formula  space group  system  theory  remark  ΔE_f [eV]
Ga4 N1 P2 Sb1  P3m1, #156  neutral missing Ga atom (v_Ga) (next to 3 P), 32-atom supercell, referenced to the pure elements  PET-MAD-S 1.6 (machine-learned potential)  -  1.07
Cd1 Hg1 Se1 Te1  R3m, #160  neutral Hg antisite on the Cd site (Hg_Cd), 28-atom supercell, referenced to the pure elements  r²SCAN  -  0.81
monazite-type CaSO4  P21/c  neutral O vacancy (site 3 of 4), 24-atom cell, from the pure elements  PBEsol  -  2.83
intermetallic ScTi₃  P6₃/mmc, #194  neutral missing Ti atom (v_Ti), supercell of 24 atoms, under titanium-rich conditions  PBEsol  -  2.02
intermetallic Pt₃PdNi₇  P1, #1  neutral Ni antisite on the Pt site (Ni_Pt) (site 1 of 3), 33-atom supercell, referenced to the pure elements  PET-OMat-S (machine-learned potential)  -  0.31
Hg1 I1 N1 O3  Pnma, #62  neutral Li interstitial (Liᵢ), 48-atom supercell, referenced to the pure elements  PET-OMat-S+D3(BJ) (machine-learned potential)  -  -2.68
intermetallic Zr₄Zn₂In₅  P2/m, #10  neutral missing Zr atom (v_Zr) (13-fold site), 33-atom supercell, referenced to the pure elements  PBEsol  -  2.18
Cd6HgTe7  P1  neutral Cd vacancy (site 4 of 6), 28-atom cell, from the pure elements  r²SCAN  -  2.90
Ca3La3Pd4  C2  neutral La vacancy (site 1 of 2), 30-atom cell, from the pure elements  HSE06  doubtful: it includes the strain energy of another functional's geometry  2.30
Sr2Pt3AuGe4  P-4m2  neutral Pt vacancy (4-fold site), 30-atom cell, from the pure elements  PBEsol  -  1.18
Nb5B2As  Fmmm  neutral N interstitial, 32-atom cell, from the pure elements  AM05  doubtful: it includes the strain energy of another functional's geometry  -0.15
zinc bismuth fluoride ZnBi₂F₁₂  -  neutral missing F atom (v_F) (site 3 of 6) in a sheet, 30-atom supercell, referenced to the pure elements  SevenNet-0+D3(BJ) (machine-learned potential)  -  1.45
tungsten titanium molybdenum selenide WTiMo₂Se₈  Pmm2, #25  neutral missing Se atom (v_Se) (next to 2 Mo and 1 Ti), 24-atom supercell, referenced to the pure elements  OFR2  doubtful: it includes the strain energy of another functional's geometry  2.30
barium manganese tantalum oxide Ba₄MnTaO₈  Cmmm, #65  neutral H interstitial (Hᵢ), 28-atom supercell, referenced to the pure elements  mBEEF  doubtful: it includes the strain energy of another functional's geometry  0.43
lanthanum yttrium oxide LaYO₃  P6̄m2, #187  neutral missing O atom (v_O), 30-atom supercell, referenced to the pure elements  r²SCAN  -  6.36
intermetallic Ta₂Pd  P4/nmm, #129  neutral B interstitial (Bᵢ), supercell of 24 atoms, under tantalum-rich conditions  mBEEF  doubtful: it includes the strain energy of another functional's geometry  0.24
indium gallium aluminum nitride In₂Ga₃AlN₆  R3, #146  neutral Ga antisite on the In site (Ga_In) (site 1 of 2), 24-atom supercell, referenced to the pure elements  WC  doubtful: it includes the strain energy of another functional's geometry  -1.54
actinium thallium iodide AcTlI  -  neutral Tl antisite on the I site (Tl_I) in a sheet, 24-atom supercell, referenced to the pure elements  PBEsol  -  4.02
Mg3 S2 Te4 Zn3  Cm, #8  neutral Te antisite on the Zn site (Te_Zn) (site 2 of 3), 36-atom supercell, referenced to the pure elements  PBEsol+D3(BJ)  doubtful: it includes the strain energy of another functional's geometry  2.18
RhPdNiAl  F-43m  neutral Pd-on-Al antisite, 32-atom cell, from the pure elements  HSE06  doubtful: it includes the strain energy of another functional's geometry  0.20
intermetallic BaPd₃Ga₂  P6/mmm, #191  neutral missing Ba atom (v_Ba), 36-atom supercell, referenced to the pure elements  r2SCAN+SOC  doubtful: it includes the strain energy of another functional's geometry  2.16
Al2BP2As  P3m1  neutral As vacancy, 54-atom cell, from the pure elements  LDA  doubtful: it includes the strain energy of another functional's geometry  3.95
S1 Se7 Zn8  R3m, #160  neutral missing Zn atom (v_Zn) (site 6 of 8), 48-atom supercell, referenced to the pure elements  PBEsol  -  3.26
intermetallic Sc₉HfAl₂  P4/mmm, #123  neutral missing Sc atom (v_Sc) (site 1 of 4), 24-atom supercell, referenced to the pure elements  PBEsol  -  2.49